Simulation summary

Compound & Symmetry & Theory & Remark & Energy of mixing ΔE_mix (reference states: Sr3LaIn4 and Ba3LaIn4, both in space group P4/mmm) [meV per atom] \\
\hline
ordered Ba1.5Sr1.5LaIn4 & I4/mmm, no. 139 & HSEsol & doubtful: the cell and its end members may not have kept one structure & 1.488 \\